Simulation summary

hybrid DFT (HSE06) gives clinocervantite (SbO₂) a calculated band gap of 3.59 eV. Experimentally, SbO2 (phase not stated) has an optical gap of 2.95 eV (UV spectroscopy).

DFT (r2SCAN) gives ε1-Cu₃Ge a calculated band gap of 0.00 eV.

GW (G0W0 from HSE06) predicts that rock-salt BaS (Fm-3m) (start: HSE06) has a calculated band gap of 4.09 eV. Experimentally, it has a band gap of 4.0 eV.

r2SCAN+rVV10 gives tetragonal Th₂ZrH₆ (I4/mmm) a calculated band gap of 0.00 eV.